Computed values

At the r2SCAN level, Si replacing Ga paired with a N vacancy in wurtzite GaN (overall spin moment 1 μB when the defect charge is +3, 0 μB when it is +2, metastable arrangement when it is +3) (remark: one charge is never the lowest (negative U); the pair isn't bound at some charges; one charge would lose its carrier to a band) shows a mass-weighted displacement ΔQ between the charge states (+3/+2) of 2.92 amu^½ Å and a largest displacement of an atom between the charge states (+3/+2) of 0.21 Å.

At the DD-r²SCAN level, Co replacing Si in 4H-SiC (at the h site of Si, total magnetic moment 3 μ_B for q = 0 and 4 μ_B for q = -1, metastable configuration for q = 0) (remark: the spin is unsure) shows a mass-weighted displacement ΔQ between the charge states (0/-1) of 0.72 amu^½ Å and a largest displacement of an atom between the charge states (0/-1) of 0.05 Å.

At the r2SCAN level, Ni on Hf's site in monoclinic HfO2 in P21/c (net spin 2 μB at charge -2 and 1 μB at charge -3) shows a mass-weighted displacement ΔQ between the charge states (-2/-3) of 7.95 amu^½ Å and a largest displacement of an atom between the charge states (-2/-3) of 0.94 Å.

At the HISS level, substitutional Fe in diamond cubic Si (N↑ − N↓ equivalent to 3 μB at q = +1 and 4 μB at q = 0) (remark: a lower electronic state was found; the spin is unsure) shows a mass-weighted displacement ΔQ between the charge states (+1/0) of 1.19 amu^½ Å and a largest displacement of an atom between the charge states (+1/0) of 0.09 Å.